First-principles data

Calculations on ordered Hf₀.₂₅Ti₀.₇₅Sn₂ (space group P422) with r2SCAN yield an E_f of -0.17 eV per atom. Calculations on AsSeCl (space group C2/m) (at 1 GPa) with HSE06+D3(BJ) yield a theoretical E_gap of 1.44 eV. Calculations on BaCdBiBr (space group R3̄m) with PBEsol yield a VRH shear modulus G of 10.77 GPa, a Young's modulus (Voigt–Reuss–Hill average) of 29.00 GPa, an elastic modulus C11 of 52.85 GPa, an elastic modulus C12 of 26.90 GPa, an elastic modulus C13 of 21.94 GPa and an elastic modulus C33 of 39.69 GPa. With r2SCAN, we obtain for Nb8MoW (space group P-1) a polycrystalline longitudinal sound velocity of 4.984 km s⁻¹, a polycrystalline shear wave velocity of 1.934 km s⁻¹ and a Debye characteristic temperature from elastic data of 251.5 K. With PET-OMAD-S (machine-learned potential), we obtain for ZrTi2NbN4 (space group R3m) a K0 of 263 GPa. Calculations on Hf2ZrSeS5 (space group Cm) with mBEEF yield a directionally averaged hole effective mass (harmonic mean) of 1.453 mₑ and an enthalpy of mixing ΔH_mix from the Cm end members Hf₂ZrS₆ and Hf₂ZrSe₆ of -0.414 meV per atom. With HSE06, we obtain for BaPt4In (space group F-43m) a theoretical E_gap of 0.00 eV. Calculations on LuOs₂Al₂B (space group P4/mmm) with PBEsol yield a K0 of 175 GPa. With optB88-vdW, we obtain for ScCoC2 (space group Amm2) a near-Fermi-level density of states (DOS, window half-width ≈ 0.2 eV) of 0.404 states/eV per atom and a ⟨vF⟩ of 2.618 10⁵ m/s. With SG4, we obtain for Ti₂ZrVGe₂ (space group P4̄m2) (-1.5% biaxial strain in the (001) plane) a V/N of 16.0 A^3/atom. Calculations on ordered W₀.₂₅Mo₀.₇₅N (space group P3m1) with HSE06 yield a near-Fermi-level density of states (DOS, window half-width ≈ 0.2 eV) of 0.458 states/eV per atom, a VRH shear modulus G of 62.95 GPa, a Young's modulus (Voigt–Reuss–Hill average) of 176.4 GPa, an elastic modulus C11 of 336.3 GPa, an elastic modulus C12 of 216.5 GPa and an elastic modulus C13 of 268.1 GPa. With SCAN, we obtain for MgZrZn (space group P4/nmm) (+3.6% biaxial strain in the (001) plane, other dimensions held) a theoretical E_gap of 0.00 eV.